When MgSnBi2 [R3m] is calculated with SCAN, the N(E) within ~0.4 eV of E$_F$ is 0.249 states/eV per atom.
When InGa$_2$P$_2$Sb [P3m1] is calculated with TPSS (remark: doubtful), the N(E) within ~0.4 eV of E$_F$ is 0.141 states/eV per atom.
When substitutional Au on the Pt site in AgPtCu [P3m1] (11.1% Au) is calculated with LDA, the N(E) within ~0.4 eV of E$_F$ is 0.385 states/eV per atom.
We ran PBEsol on TaSnS$_2$ [P6$_3$/mmc] (remark: doubtful) and found that its N(E) within ~0.4 eV of E$_F$ is 0.256 states/eV per atom.
When MnZn$_3$S$_4$ [Pm$\bar{3}$m] is calculated with LDA (remark: doubtful), the N(E) within ~0.4 eV of E$_F$ is 0.252 states/eV per atom and the spin polarization near the Fermi level is -24.08 %.
When substitutional Pb on the Ag site in L11 AgSbTe$_2$ (1 in 7) is calculated with r2SCAN, the N(E) within ~0.4 eV of E$_F$ is 0.204 states/eV per atom.
We ran LDA on the neutral Pt vacancy in PtAs$_2$ [P$\bar{3}$m1] (27-atom cell) and found that its N(E) within ~0.4 eV of E$_F$ is 0.381 states/eV per atom.
We ran PBE on Ti$_2$FeCo$_2$Ga [Cmcm] and found that its N(E) within ~0.4 eV of E$_F$ is 1.142 states/eV per atom, its spin polarization near the Fermi level is -20.59 %, its highest spin moment of any atom is 1.825 μB and its enthalpy of mixing ΔH$_{mix}$ from the P63/mmc end members Ti$_2$Fe$_3$Ga and Ti$_2$Co$_3$Ga is 13.88 meV per atom.